Formula & Space group & Case & Functional & Remark & Result \\
\hline
RuAsTe & P21/c & - & r²SCAN & - & c$_v$ at 298 K 0.229 J/g·K \\
Rb$_2$Cd(CO$_3$)$_2$ & R$\bar{3}$m & - & r²SCAN & - & root mean square atomic displacement (Rb, ∥ c, 298 K) 0.169 Å; r.m.s. amplitude of thermal vibration of Rb transverse to the c-axis at T = 298 K 0.116 Å; root mean square atomic displacement (Cd, ∥ c, 298 K) 0.135 Å; r.m.s. amplitude of thermal vibration of Cd transverse to the c-axis at T = 298 K 0.099 Å; root mean square atomic displacement (C, ∥ c, 298 K) 0.126 Å; r.m.s. amplitude of thermal vibration of C transverse to the c-axis at T = 298 K 0.105 Å \\
Ra$_2$MnCl$_6$ & P2$_1$/c & T = 300 K & r2SCAN+U+rVV10 & - & lattice thermal conductivity κ$_L$ of an individual 100 nm crystallite along the a axis 0.58 W m⁻¹ K⁻¹; intragranular κ$_{lat}$ along the b axis (grain size 100 nm) 0.53 W m⁻¹ K⁻¹; grain-interior phonon thermal conductivity parallel to c at 100 nm grain size 0.67 W m⁻¹ K⁻¹ \\
Ce3Ni6Si2 & Im-3m & - & r²SCAN & - & pressure coefficient of the highest-frequency mode 4.0 cm-1/GPa; mode Grüneisen parameter γ(ω$_{max}$) 1.32; smallest Gruneisen parameter of phonon modes at 50 cm-1 and above 0.2; K$_0$ 107 GPa \\
Ba2IrNbO6 & Fm-3m & - & r²SCAN & - & phonon free energy at 50 K 59 meV atom⁻¹; phonon free energy at 100 K 57 meV atom⁻¹; phonon free energy at 200 K 47 meV atom⁻¹; phonon free energy at 298 K 28 meV atom⁻¹; phonon free energy at 600 K -68 meV atom⁻¹; phonon free energy at 1000 K -251 meV atom⁻¹ \\
BaCu$_2$ZrSe$_4$ & I222 & - & r2SCAN+rVV10 & has imaginary modes; without LO-TO splitting & ω$_{max}$(Γ) 278 cm⁻¹ \\
Y$_6$CrSi$_2$S$_{14}$ & P1 & - & r²SCAN & - & phonon free energy at 50 K 42 meV atom⁻¹; phonon free energy at 100 K 40 meV atom⁻¹; phonon free energy at 200 K 25 meV atom⁻¹; phonon free energy at 298 K 1 meV atom⁻¹; phonon free energy at 600 K -113 meV atom⁻¹; phonon free energy at 1000 K -323 meV atom⁻¹ \\
Cs2NaVO4 & P21/m & at 300 K & r²SCAN & - & lattice thermal conductivity κ$_L$ 0.90 W m⁻¹ K⁻¹; lattice thermal conductivity κ$_{pure}$ of isotopically pure material 0.90 W m⁻¹ K⁻¹; lattice thermal conductivity at a crystallite size of 100 nm 0.76 W m⁻¹ K⁻¹; phonon thermal diffusivity 0.51 mm²/s; heat capacity at constant volume (C$_v$) 1.76 MJ/(m³ K); heat-capacity-weighted anharmonic phonon linewidth as a percentage of frequency 6.0 \\